Computed values

r2SCAN+D3(BJ) gives ZrHf2S4Se2 in Cm, monoclinic (remark: doubtful) an average electron effective mass of 0.62 m0.

rVV10 gives YHSe2 in P21/m an average electron effective mass of 1.01 m0.

vdW-DF-cx predicts that InAsO4 in I41/amd has an average electron effective mass of 0.20 m0.

PBEsol predicts that ordered Cd0.2Mg0.8S0.8Se0.2 in R3m, rhombohedral has an average electron effective mass of 0.21 m0.

r2SCAN predicts that Rb2PdH6 in Fm-3m has an average electron effective mass of 0.70 m0.

SOGGA11 predicts that VLiN2 in I-42d, tetragonal has an average electron effective mass of 0.62 m0.

HSE06+D3(BJ) predicts that ZnAsS3 in C2/m, monoclinic has an average electron effective mass of 0.50 m0.

r2SCAN predicts that PdRb2SSe in Imm2, orthorhombic has an average electron effective mass of 0.73 m0.

LDA predicts that CdSb2PbO6 in R3, rhombohedral has an average electron effective mass of 6.92 m0.

PBEsol+D4 gives ordered Cs0.5Rb0.5H in R3m, rhombohedral an average electron effective mass of 0.42 m0.

MS-B86bl predicts that MgCaS2O8 in P-3m1, trigonal has an average electron effective mass of 0.61 m0.

LDA (VWN) predicts that Tl3IBr2 in Immm, orthorhombic (remark: doubtful) has an average electron effective mass of 0.30 m0.

SCAN+rVV10 gives SrCaS4 in P2/c an average electron effective mass of 0.66 m0.

r2SCAN+D3(BJ)-ATM predicts that RhClBr2 in C2/m has an average electron effective mass of 1.26 m0.

r2SCAN gives LuKFr2I6 in Fm-3m, cubic (remark: doubtful) an average electron effective mass of 0.98 m0.

GFN1-xTB (tight binding) predicts that B4PAs2Sb in Pmm2, orthorhombic has an average electron effective mass of 0.42 m0.

LDA predicts that Rb3AsSe4 in I-43m, cubic has an average electron effective mass of 0.56 m0.

PBEsol gives MgMoO4 in C2/c (remark: doubtful) an average electron effective mass of 4.61 m0.

HSE06 gives ScCuBe2Te4 in I-42m, tetragonal an average electron effective mass of 0.70 m0.

r2SCAN+D3(BJ)-ATM predicts that silver cadmium iodide (Ag2CdI4) in P-42m, tetragonal has an average electron effective mass of 0.26 m0.

r2SCAN predicts that CsAgS in P-6m2 has an average electron effective mass of 0.15 m0.

rVV10 predicts that ordered InBr2I0.5Cl0.5 in Cm, monoclinic has an average electron effective mass of 0.31 m0.

SCAN+rVV10 gives BeSiBiSb in Cc, monoclinic (remark: doubtful) an average electron effective mass of 0.29 m0.

PBEsol predicts that strontium aluminum niobate (Sr2AlNbO6) in I4/m, tetragonal has an average electron effective mass of 0.88 m0.